Calculated properties

Al2(C8H22N2)(PO4)2F2 (space group P-1) by the Bethe-Salpeter equation for an X-ray absorption spectrum (on r2SCAN's bands) (remark: at one of O's 4 sites) -> Bethe–Salpeter O 1s photoabsorption cross section at the lowest-energy peak 3.18 Mb
CdAsP (space group I212121), temperature: 300, mass of: Cd, mass: 48.0 by Boltzmann equation in the hybrid HSE06, with Cd's mass set to 48 -> proportion of lattice thermal conductivity due to interband phonon tunnelling at 300 K (Boltzmann transport, HSE06, modified mass for one element) 1.75 %, four-phonon scattering fraction for heat-carrying phonons at 300 K (BTE, HSE06, one element's mass changed) 7.1 %, MFP above which phonons carry half of the heat at 300 K (HSE06 Boltzmann transport, mass of one element altered) 54.1 nm, a-axis lattice thermal conductivity at 300 K (BTE, HSE06, atomic mass of one element modified) 9.41 W/mK, HSE06 phonon thermal conductivity in the b direction at 300 K from Boltzmann transport theory with one element's mass artificially altered 4.70 W/mK, κ_lat,c (300 K, BTE, HSE06, mass substitution on one element) 5.44 W/mK
LuFe4Al8 (space group I4/mmm) by Meep, on r2SCAN -> wire-grid polarisation extinction ratio for 248 nm light 32.5 dB, wire-grid polarizer transmittance at 248 nm 47 %
defect chalcopyrite Al2CdSe4 (space group I-4) by DD-r2SCANH with spin-orbit coupling -> Eg^dir − Eg (DD-r2SCANH) 0.00 eV
RhScTe (space group F-43m) by HSE06 -> calculated smallest valence-to-conduction band separation at the same k-point 0.99 eV
Er4O4S3 (space group Amm2) by r2SCAN -> shear modulus 53 GPa, modulus of elasticity 136 GPa
SrAl2O(BO3)2 (space group R-3c) by Boltzmann equation in r2SCAN -> coherence fraction κC/(κP + κC) at 300 K from r2SCAN BTE calculations 26.24 %, κL,max/κL,min at 300 K (r2SCAN, BTE) 1.32, lowest principal lattice thermal conductivity at 300 K from the phonon Boltzmann equation with r2SCAN force constants 1.79 W/mK, r2SCAN average phonon linewidth-to-frequency ratio at 300 K 4.6 %, average lattice thermal conductivity at 300 K from the Boltzmann transport equation with r2SCAN 2.18 W/mK
Ni2Sc6N (space group P21/c) by r2SCAN -> net magnetization 0.0 μB per atom